DFT results

[HSE06-D3(BJ)//r²SCAN+rVV10] Ru(dmbd)(CO)2* on a-HfO2 (6.7 OH per nm²), formed via Ru(dmbd)(CO)3 → Ru(dmbd)(CO)2* + CO, reaction Ru(dmbd)(CO)2* + H2 → Ru(dmbd)(CO)2(H2) (which leaves the surface), slab cell with a surface area of 1.19 nm² (remark: not checked against measurements; one patch of a glass that a learned potential made; the precursor's own reaction is doubtful): activation barrier relative to the adsorbed state = 0.68 eV, transition-state energy referenced to the reactants at infinite separation = 0.55 eV, reaction energy before product desorption, relative to the separated reactants = -0.05 eV, by-product desorption energy = 0.97 eV
[transition-state theory on HSE06-D3(BJ)//r²SCAN+rVV10] amorphous SiO2 with 4.1 OH per nm², trimethylgallium adsorbed on a full inhibitor layer of (dimethylamino)trimethylsilane (bound by SiMe3(NMe2) + H* → SiC3H9* + C2H7N; 2.8 per nm²), less one molecule per cell,, 1.45 nm² cell (remark: not checked against measurements; one patch of a glass that a learned potential made; the slab has a lower form; with estimated vibrations): log10[k_des,mol (s⁻¹)] at 150 °C = 12.0
[transition-state theory on rev-vdW-DF2//r²SCAN+rVV10] TiN(111) fully covered by F atoms sitting where the next N layer would be, reaction F* + MoCl5 → Cl* + MoFCl4, at a gas pressure of 10 Pa, in a 0.93 nm² simulation cell (remark: this method missed its lab check on sticking probabilities; an approximate top, which may be no true saddle; with estimated vibrations): Arrhenius Ea of the reaction from the adsorbed state at 250 °C = 1.21 eV, log10[k(250 °C)/s⁻¹] for the adsorbed precursor state reacting = 0.1, log10 kr (reverse reaction, kr in s⁻¹) at 250 °C = 1.2, log10 of the reaction probability at 250 °C = -12.5
[r²SCAN+rVV10] clean Ru(0001), reaction Ru(tmm)(CO)3 → C7H5O3Ru* + H* (by C-H scission; Ru(tmm)(CO)3 = tricarbonyl(trimethylenemethane)ruthenium) at a full inhibitor layer of imidazole (bound by imidazole → C3H3N2* + ½ H2; 4.4 per nm²), slab cell with a surface area of 1.57 nm² (remark: the inhibitors move aside, over an unknown barrier): net Bader charge of the reacting C atom at the TS = -0.36 e, net Bader charge of the reacting H atom at the TS = 0.00 e
[optB88-vdW//r²SCAN+rVV10] clean W(110), reaction Mo(NtBu)2(NMe2)2 → Mo(NtBu)2(NMe2)* + NMe2* (Mo(NtBu)2(NMe2)2 = bis(tert-butylimido)bis(dimethylamido)molybdenum) at a full inhibitor layer of aniline (bound by aniline → C6H6N* + ½ H2; 2.7 per nm²), less one molecule per cell,, slab cell with a surface area of 1.48 nm² (remark: not checked against measurements): reaction energy before product desorption, relative to the separated reactants = -1.32 eV
[transition-state theory on rev-vdW-DF2//r²SCAN+rVV10] clean Cu(111), reaction Ru(C6H6)(chd) → C12H13Ru* + H* (by C-H scission; Ru(C6H6)(chd) = (benzene)(1,3-cyclohexadiene)ruthenium) at a full inhibitor layer of aniline (bound by aniline → C6H6N* + ½ H2; 5.4 per nm²), less one molecule per cell,, at a gas pressure of 10 Pa, in a 1.48 nm² simulation cell (remark: not checked against measurements; a higher saddle may lie on the way; an unconfirmed saddle; with estimated vibrations): Arrhenius Ea of the reaction from the adsorbed state at 250 °C = 3.60 eV, log10[k(250 °C)/s⁻¹] for the adsorbed precursor state reacting = -21.1, log10 of the reaction probability at 250 °C = -34.4